{"compound": "layered hexagonal (held flat) ZnO with Sc on 8.33% of the cation sites and compensating vacancies on 4.17% of the cation sites", "system": "stress-free, one quasi-random Zn42Sc4O48 cell", "method": "r2SCAN", "remark": "not checked against measurements", "energy above the wurtzite phase [meV per formula unit]": 62.5}
{"compound": "rocksalt-structured ZnO with 4.17% of its cation sites taken by Na and 4.17% by B", "system": "σ = 0, single SQS configuration, Zn44Na2B2O48", "method": "r²SCAN+rVV10", "remark": "this method missed its lab check", "energy above the wurtzite phase [meV per formula unit]": 149.0}
{"compound": "zinc blende Al0.67Sc0.33N with As on 8.33% of the anion sites", "system": "stress-free, one quasi-random Al32Sc16N44As4 cell", "method": "PBEsol", "remark": "not checked against measurements", "energy above the wurtzite phase [meV per formula unit]": 98.2}
{"compound": "Be/Si co-substituted GaN in the layered hexagonal phase, kept flat, with cation-site fractions of 12.5% and 12.5%, respectively", "system": "σ = 0, single SQS configuration, Ga36Be6Si6N48", "method": "r2SCAN", "remark": "not checked against measurements", "energy above the wurtzite phase [meV per formula unit]": 471.6}
{"compound": "rock salt AlN with In on 8.33% of the cation sites and Gd on 8.33% of the cation sites", "system": "stress-free, one quasi-random Al40In4Gd4N48 cell", "method": "PBEsol", "remark": "the same calculation in r2SCAN+rVV10 missed its lab check", "energy above the wurtzite phase [meV per formula unit]": 344.8}
{"compound": "AlN in the flat-layer P6_3/mmc-type hexagonal structure (planarity imposed), 4.17% of cation sites occupied by Fe", "system": "σ = 0, single SQS configuration, Al46Fe2N48", "method": "LDA", "remark": "not checked against measurements", "energy above the wurtzite phase [meV per formula unit]": 165.4}
{"compound": "In/La co-substituted AlN in the layered hexagonal phase, kept flat, with cation-site fractions of 12.5% and 12.5%, respectively", "system": "σ = 0, single SQS configuration, Al36In6La6N48", "method": "r²SCAN+rVV10", "remark": "not checked against measurements", "energy above the wurtzite phase [meV per formula unit]": 306.6}
{"compound": "layered hexagonal (held flat) Al0.75Sc0.25N with Mg on 4.17% of the cation sites and Zr on 4.17% of the cation sites", "system": "stress-free, one quasi-random Al32Sc12Zr2Mg2N48 cell", "method": "r2SCAN", "remark": "not checked against measurements", "energy above the wurtzite phase [meV per formula unit]": 93.3}